HfPtAl in P-62c, No. 190, Zr replacing Hf (Zr_Hf), on 1 of 12 sublattice sites by TASK → DOS within ~0.4 eV of EF 0.320 states/eV per atom
SnPt3S4Se4 in Cm, No. 8, neutral Se vacancy (V_Se) (site 4 of 4), cell size N_atoms = 36 by rVV10 → average outward breathing displacement of the defect's nearest neighbours -0.020 angstrom, greatest distance moved by any host atom 0.120 angstrom